Computed values

At the PBEsol level, Al self-diffusion along the Σ7 (321)[-111] symmetric tilt grain boundary in fcc Al (remark: the same calculation in r2SCAN missed its lab check) shows a V_Al migration barrier along [1̄11] of 0.39 eV, a V_Al migration barrier along [14̄5] of 0.39 eV, a self-interstitial migration barrier along [1̄11] (Al) of 0.63 eV and a self-interstitial migration barrier along [14̄5] (Al) of 0.63 eV.